A complex of a Mg vacancy and Cd substituting for Mg in rock-salt MgO (lowest-energy state along the hop path) was studied in PBEsol (remark: not checked against measurements), where its ΔV_rel (q = -2, E_F = E_V) equals 12.4 Å^3 and its relaxation volume at charge -2, Fermi level at the bottom of the conduction band equals -7.1 Å^3.